First-principles data

Within ωB97M-V/SMD//B3LYP-D4, the first transition state for H3PO4-assisted hydrolysis of the Si–N bond in Si(NH2)3-NHCH3 (SiCN cluster model) in aqueous solution (3 further explicit waters, etchant at 1 mol/L, associative path; at this point: Si-O forms) is found to have a bond order (Wiberg) of the Si–N linkage to the departing fragment of 0.51, an IAO charge on the central Si atom of 1.74 e, a leaving N atom charge (IAO) of -0.63 e and a bond order (Wiberg) of the nascent Si–O bond of 0.17.